VTe4, sheet by HISS (remark: doubtful: the moment doesn't fit the electron count, so bands are partly filled on this k-mesh) -> calculated gap between filled and empty levels 0.000 eV, largest spin moment on one atom 2.274 μB
SnS in P2$_{1}$2$_{1}$2$_{1}$, (010)-oriented surface, slab thickness = 14.8 Å by HISS -> ionization energy 5.51 eV; vs experiment: SnS (Pnma): ionisation energy 4.71 eV (single crystal, 300 K, XPS)
AuCuSn$_{3}$ in P-1, neutral $\mathrm{Au_{Cu}}$ center, periodic cell with 30 atoms by DFT (PBEsol) -> density of states within about 0.4 eV of the Fermi level 0.425 states/eV per atom
chalcopyrite ZnSiP2 in I-42d, Ru substituting for Zn, 25% Ru by DFT (PBEsol) -> calculated gap between filled and empty levels 0.000 eV
Y$_{6}$TaNbO$_{14}$ in C2/m, neutral $\mathrm{V_{O}}$ center (site 1 of 5), 44-atom simulation cell, with respect to the elemental phases by r2SCAN meta-GGA -> formation energy 6.12 eV
AgP$_{2}$BiS$_{6}$ in P-1, $\mathrm{Se_{S}}$ center (site 2 of 6), 1 of 24 replaced by TM (remark: doubtful: it includes the strain energy of another functional's geometry) -> substitution energy 0.29 eV
MgAc$_{2}$O$_{4}$ in I4/mmm, (100)-oriented surface, slab thickness = 9.8 Å by SOGGA (remark: doubtful: it includes the strain energy of another functional's geometry) -> surface energy 1.17 J/m²
Sr3InO in Pmma, neutral Sr vacancy (9-fold site), 30-atom cell, from the pure elements by DFT (PBEsol) -> formation energy 2.22 eV
Al$_{7}$GeC$_{4}$O$_{4}$ in R3m, pair arrangement: intermediate by rMS-RPBEl (remark: doubtful: it includes the strain energy of another functional's geometry) -> interaction energy of the pair (negative for attraction) -1.496 eV
Ta$_{4}$Cr, film, in (100) orientation,, ~7 Å thick ({210} of the parent cubic lattice) by HSE06 hybrid DFT -> calculated band gap 0.00 eV
Ga$_{3}$PAs$_{2}$ in Cmc2$_{1}$, (010)-oriented surface, slab thickness = 10.2 Å by HSE06 hybrid DFT -> calculated band gap 1.70 eV
Pd$_{3}$AuSn$_{6}$ in R-3m by PET-OMAD-S (machine-learned potential) -> formation energy -0.42 eV per atom
Ba5Ga2Al3Sn in P-6m2 by v2-sregTM (remark: doubtful) -> density of states within about 0.4 eV of the Fermi level 0.410 states/eV per atom
Zr$_{2}$Ti$_{3}$Si$_{4}$ in P2$_{1}$/c by r2SCAN meta-GGA -> density of states within about 0.4 eV of the Fermi level 0.583 states/eV per atom
VPd$_{2}$Zn in P4/mmm, (110)-oriented surface, slab thickness = 5.8 Å by HSE06 hybrid DFT -> density of states within about 0.2 eV of the Fermi level 0.476 states/eV per atom
CdHg$_{2}$ZnTe$_{4}$ in P-42m, neutral $\mathrm{Zn_{Hg}}$ center, periodic cell with 32 atoms by DFT (PBEsol) -> calculated gap between filled and empty levels 0.045 eV
TiNb in P4/nmm by r2SCAN meta-GGA -> lattice constant a 3.284 Å, lattice constant c 6.517 Å, density 6.652 g/cm³, mean distance to the nearest neighbour 2.813 Å, shortest distance between two atoms 2.802 Å
In$_{5}$GaAs$_{3}$Sb$_{3}$ in Cm by SCAN -> calculated gap between filled and empty levels 0.000 eV
W$_{2}$SO$_{5}$ in P4mm by r2SCAN meta-GGA -> hole mass (harmonic mean over directions) 1.320 m_e, shear modulus (Hill average) 39.98 GPa, Young's modulus (Hill average) 96.07 GPa, Poisson's ratio (Hill average) 0.202
V$_{2}$Ni$_{3}$ in Cmcm, (001)-oriented surface, slab thickness = 8.2 Å by DFT (PBEsol) -> work function 4.94 eV
Sn4Ge4TeSSe6 in Pm by WC (remark: doubtful: it includes the strain energy of another functional's geometry) -> energy of mixing from Sn2Ge2SSe3 and Sn2Ge2TeSe3 in the R3m structure 10.89 meV/atom
Zr4AgZn in P4/mmm, neutral Zn-on-Ag antisite, 24-atom cell by DFT (PBEsol) -> density of states within about 0.4 eV of the Fermi level 0.854 states/eV per atom
hexagonal PdTe, $\mathrm{Sn_{Te}}$ center, 1 of 16 replaced by HISS -> density of states within about 0.4 eV of the Fermi level 0.391 states/eV per atom
Hf$_{2}$Sn$_{3}$Se$_{10}$ in C2/m, 2D form, N = 2 layers by HSE06+D3(BJ) (remark: doubtful) -> electron affinity 5.97 eV